DFT results

Hf2ZrSe6, neutral Se vacancy (next to 2 Hf and 1 Zr) in a sheet, 27-atom cell by LDA -> E_vac − EF 5.07 eV
Mo2IrCo (space group P4/mmm, No. 123), cobalt-site nickel, site fraction 1/8 by PET-OMat-S (machine-learned potential) -> ΔE_sub -0.01 eV
Ge2TeSe4S2 (space group Cm, No. 8) by r²SCAN+rVV10 -> atomic volume 23.7 Å³ per atom
2H-NbSe2 (space group P6_3/mmc, No. 194) by GFN1-xTB (tight binding) -> average DOS within approximately ±0.4 eV of the Fermi level 1.133 states/eV per atom
FeSb2(010) surface (space group Pnnm, No. 58), slab thickness = 16.1 Å by r²SCAN+rVV10 -> magnetic moment 0.46 μ_B/atom
ordered Ba0.5Sr0.5O (space group Cmmm, No. 65) by AM05 -> atomic volume 24.8 Å³ per atom
GaAl3P3Bi (space group R3m) by GFN1-xTB (tight binding) -> c44 22.35 GPa, isotropic Poisson ratio (VRH) 0.309, polycrystalline P-wave velocity 4.903 km s⁻¹, shear sound speed (polycrystalline) 2.579 km s⁻¹, θD from the mean sound velocity 294.0 K
WRh3 (space group P6_3/mmc, No. 194) by optB88-vdW -> average DOS within approximately ±0.4 eV of the Fermi level 0.698 states/eV per atom